Task: estimate the r2SCAN with HSE06 band edges result for a Ru(Ba) center in rhombohedral BaO3Ti (remark: not converged with the cell's size; less sure for a partly filled d or f shell; the host's gap is unsure).
Answer: transition level above valence band (0/-1) 3.21 eV and transition level below conduction band (0/-1) 0.75 eV

Q: What does HISS give for the (Va(O) + Ag(Zn)) complex in wurtzite OZn (net spin 1 μB at charge 0 and 0 μB at charge -1) (remark: one charge is never the lowest (negative U); this method missed its lab check)?
A: The transition level above valence band (0/-1) is 2.23 eV and the transition level below conduction band (0/-1) is 1.23 eV.

Task: estimate the r²SCAN result for S on Zn's site in zinc-blende ZnS [F-43m] (net spin 0 μB at charge 0 and 1 μB at charge -1) (remark: this method missed its lab check).
Answer: transition level above valence band (0/-1) 1.49 eV and transition level below conduction band (0/-1) 1.22 eV

Task: estimate the HSE06 result for a Sr(In) center in ordered In0.5Al0.5P [No. 115] (remark: a charge may not be stable; not checked against measurements).
Answer: transition level above valence band (+2/0) 0.23 eV and transition level below conduction band (+2/0) 2.03 eV

Q: What does DD-PBE0 on r2SCAN geometries give for an extra Mo atom in amorphous ZrSiO4 (mean over cells' lowest sites) (remark: not checked against measurements; a learned potential made the glass)?
A: The transition level above valence band (+5/+4) is 2.98 eV, the transition level above valence band (+4/+3) is 3.13 eV, the transition level above valence band (+3/+2) is 3.52 eV, the transition level above valence band (+2/+1) is 4.83 eV and the transition level above valence band (+1/0) is 5.00 eV.

Q: What does DD-r2SCAN give for a Pt(Si) center in 3C-CSi (net spin 2 μB at charge 0 and 3 μB at charge -1) (remark: the spin is unsure)?
A: The transition level above valence band (0/-1) is 1.84 eV and the transition level below conduction band (0/-1) is 0.76 eV.

Task: estimate the HSE06 on r2SCAN geometries result for interstitially incorporated Au in amorphous InGaZnO4 (mean over cells' lowest sites) (remark: not checked against measurements; a learned potential made the glass).
Answer: transition level above valence band (+3/+1) 1.04 eV

Q: What does DD-RSH-CAM give for Ir on Zn's site in MgZnSe2 [P-4m2] (an ordered alloy) (remark: spin-orbit coupling matters here, and is left out; less sure for a partly filled d or f shell)?
A: The transition level above valence band (+2/+1) is 0.49 eV, the transition level below conduction band (+2/+1) is 3.26 eV, the transition level above valence band (+1/0) is 1.11 eV, the transition level below conduction band (+1/0) is 2.65 eV, the transition level above valence band (0/-1) is 2.94 eV and the transition level below conduction band (0/-1) is 0.81 eV.

Q: What does DD-RSH-CAM give for a Cu(Al) center in ordered Ga0.875Al0.125As [No. 216] (an ordered alloy) (remark: spin-orbit coupling matters here, and is left out; less sure for a partly filled d or f shell; this method missed its lab check)?
A: The transition level above valence band (-1/-2) is 0.95 eV and the transition level below conduction band (-1/-2) is 0.76 eV.

Task: estimate the G0W0 from r2SCAN + r2SCAN relaxation energies result for a N(i) center in HfO4Si [No. 141] (remark: a lower state may be missing; a charge may not be stable; an unsure finite-size correction; the carriers may be the host's own; the host's gap may be too narrow; not converged with the cell's size; not checked against measurements).
Answer: transition level above valence band (+5/+4) 0.47 eV

Task: estimate the DD-r2SCAN result for the (C(Si) + C(Si)) complex in beta-N4Si3 [No. 176] (net spin 0 μB at charge 0 and 1 μB at charge -1, in a metastable form at charge 0) (remark: one charge is never the lowest (negative U); the pair isn't bound at some charges).
Answer: transition level above valence band (0/-1) 3.36 eV and transition level below conduction band (0/-1) 3.59 eV

Q: What does DD-RSH-CAM give for a P(Zn) center in ordered Mg0.125Zn0.875Se [No. 216] (an ordered alloy, on the 24g site with 4 Se neighbours at a mean 2.46 Å)?
A: The transition level above valence band (+1/0) is 2.03 eV, the transition level below conduction band (+1/0) is 1.18 eV, the transition level above valence band (0/-1) is 2.49 eV and the transition level below conduction band (0/-1) is 0.72 eV.

Q: What does r²SCAN give for the (N(Si) + B(Si)) complex in diamond cubic Si (net spin 0 μB at charge 0 and 1 μB at charge -1) (remark: this method missed its lab check)?
A: The transition level above valence band (0/-1) is 0.66 eV and the transition level below conduction band (0/-1) is 0.11 eV.

Q: What does DD-r2SCAN give for the (C(As) + Be(B)) complex in zinc-blende AsB (in its lowest form at each charge) (remark: the pair may not be bound; not checked against measurements)?
A: The transition level above valence band (-1/-2) is 0.52 eV, the pressure coefficient of the transition level's height above the valence band (-1/-2) is -1 meV/GPa and the pressure coefficient of the transition level's depth below the conduction band (-1/-2) is -5 meV/GPa.

Q: What does DD-r2SCAN give for Al on Mg's site next to Li on Mg's site in MgO [Fm-3m] (in its lowest form at each charge) (remark: not checked against measurements)?
A: The transition level above valence band (+1/0) is 1.07 eV, the pressure coefficient of the transition level's height above the valence band (+1/0) is -11 meV/GPa and the pressure coefficient of the transition level's depth below the conduction band (+1/0) is 76 meV/GPa.

Q: What does HSE06 give for Na on Sc's site in ScAl7N8 [Cm] (an ordered alloy) (remark: the host's gap may be too narrow)?
A: The transition level above valence band (0/-1) is 1.62 eV and the transition level below conduction band (0/-1) is 3.73 eV.